rVV10 run on ordered W0.5Mo0.5O3 (space group Pmc21, #26), +1% uniaxial deformation along [010] finished: longest Mo bond length in the first coordination shell = 2.173 Å, average lateral strain = -0.312 %
PBE+D3(BJ) run on WMoTe4 (space group Pmn21) finished: longest Mo bond length in the first coordination shell = 2.857 Å
PBE+D3(BJ) run on Mo3ReS8 (space group Pmm2, #25), +0.5% uniaxial deformation along [001] finished: longest Mo bond length in the first coordination shell = 2.443 Å, average lateral strain = -0.087 %